First-principles data

According to rVV10, triclinic Ta₃WS₆Te₂ (space group No. 1) has a N(E) within ~0.4 eV of EF of 0.521 states/eV per atom.
According to PBEsol0, tetragonal Be₂SnSiAs₄ (space group No. 82) has a computed bandgap energy of 1.89 eV.
According to GGA-PBEsol, a (11-20)-oriented rhombohedral Pb₂STe surface (space group No. 160) (8.5 Å thin film) has a surface formation energy of 0.30 J/m2.
At the GGA-PBEsol level, Ga substituting for Si (GaSi) in tetragonal FeSi₂ (space group No. 123) (substitution level 1/16) shows a substitution energy E_sub of 0.33 eV.
According to r²SCAN, Be substituting for Fe (BeFe) (next to 4 Fe and 4 Ge) in D03 Fe₃Ge (substitution level 1/24) has a lattice parameter a of 5.748 Å, an average of the 8 shortest interatomic distances from the doping site of 2.494 Å and a ΔV/V (per-atom volumes) of -0.206 %.
At the MACE-MPA-0 (machine-learned potential) level, monoclinic Ba₂Ta₂O₇ (space group No. 12) shows a compression modulus of 55 GPa.
According to r2SCAN+SOC, BaMg2AuSi (space group I4mm) has a N(E) within ~0.4 eV of EF of 0.393 states/eV per atom.
According to PET-OMat-S (machine-learned potential), the (110) surface of LuAg4 (space group I4/m) (9.4 Å film) has a surface formation energy of 0.98 J/m2.
When AgGaTe2 (I-42d) is measured, the band gap is 1.32 eV (chalcopyrite, 298 K, direct). According to r2SCANh, chalcopyrite AgGaTe₂ has a computed largest spacing between adjacent energy levels near the Fermi level of 1.288 eV and a computed E_LUMO − E_HOMO of 1.288 eV.
At the r2SCAN+SOC level, trigonal Pt₂Al₃ (space group No. 164) shows a N(E) within ~0.4 eV of EF of 0.175 states/eV per atom.
According to r2SCAN+SOC, a (100)-oriented monoclinic CsK₄H₅ surface (space group No. 12) (11.7 Å thin film) has a VBM depth below vacuum of 3.91 eV.
At the N12-SX level, triclinic Bi₃SbP₄S₄ (space group No. 1) shows a computed bandgap energy of 1.56 eV.
According to HSE, a (11-20)-oriented rhombohedral Sr₂AuN surface (space group No. 160) (3.8 Å thin film) has an electron affinity of 1.68 eV.
At the WC level, the (100) surface of Pd5Ag7 (space group C2/m) (19.3 Å film) shows a N(E) within ~0.2 eV of EF of 0.393 states/eV per atom.
According to r2SCAN+D3(BJ), As substituting for Se (AsSe) (site 1 of 7) in trigonal Pt₄Se₇Te (space group No. 156) (substitution level 1/21) has a substitution energy E_sub of 0.15 eV.
At the GGA-PBEsol level, a slab model of the (110) surface of K₂CuO₂ (around 11 Å in thickness, indices relative to the ordered structure's axes, outermost Cu exchanged for Ni) shows a magnetization M of 0.30 Bohr magnetons per atom.
At the HSE06+D3 level, a nanosheet of trigonal Mg₂SeI₂ (space group No. 164) (number of layers: 1) shows a computed bandgap energy of 3.52 eV.
According to HSE, monoclinic In₂Al₃GaN₆ (space group No. 6) has an average bond length from Ga to its 4 closest atoms of 1.976 Å and an average bond length from Al to its 4 closest atoms of 1.908 Å.
At the GGA-PBEsol level, Cd substituting for Mg in MgLa2Ir3Ge4 (space group P-4m2) (1 in 4) shows a substitution energy E_sub of 0.50 eV.
When bulk Al2Se3 (α) is measured, the band gap is 3.1 eV. At the HSE03 level, a (110)-oriented orthorhombic Al₂Se₃ surface (space group No. 44) (14.5 Å thin film) shows a computed bandgap energy of 2.95 eV.
At the GGA-PBEsol level, cubic Ni₈N (space group No. 225) shows a magnetization M of 0.26 Bohr magnetons per atom.
At the r2SCAN+D3(BJ)-ATM level, Lu substituting for Ru (LuRu) in C54 RuAl₂ (substitution level 1/8) shows a computed E_LUMO − E_HOMO of 0.000 eV.
At the r2SCAN+SOC level, Ga substituting for Al (GaAl) in tetragonal Rh₃CuAl₂ (space group No. 123) (substitution level 1/8) (remark: doubtful: it includes the strain energy of another functional's geometry) shows a substitution energy E_sub of 0.81 eV.
At the GGA-PBEsol level, Cr12Fe2Ru (space group I4/m) shows a magnetization M of 0.21 Bohr magnetons per atom.
According to PET-MAD-S 1.6 (machine-learned potential), a (11-20)-oriented rhombohedral InGa₃N₂Sb₂ surface (space group No. 160) (9.5 Å thin film) has a surface formation energy of -0.02 J/m2.
At the vdW-DF-cx level, a (11-20)-oriented trigonal RbMnVBr₆ surface (space group No. 149) (13.3 Å thin film) shows a magnetization M of 0.78 Bohr magnetons per atom.
At the r²SCAN level, a (100)-oriented orthorhombic ScPdCu surface (space group No. 63) (8.5 Å thin film) shows a surface formation energy of 1.55 J/m2.
At the PET-OMat-S (machine-learned potential) level, orthorhombic Cu₄Hg₂SnGeS₈ (space group No. 38) shows a volume per atom of 21.1 Å3/atom.
At the GGA-PBEsol level, Mg substituting for Al (MgAl) in 2H Cu₃Al martensite (substitution level 1/8) shows a substitution energy E_sub of 0.65 eV.
According to HISS, a (100)-oriented tetragonal Fe₄CoPt₃ surface (space group No. 139) (3.8 Å thin film) has a computed bandgap energy of 0.00 eV.
According to r²SCAN, a (010)-oriented monoclinic Rb₂CdZn₂S₄ surface (space group No. 12) (3.9 Å thin film) has an electron affinity of 1.62 eV.
At the BLYP level, the (100) surface of SnZn2Sb2 (space group I4cm) (8.3 Å film) (remark: doubtful: it includes the strain energy of another functional's geometry) shows a surface formation energy of 0.07 J/m2.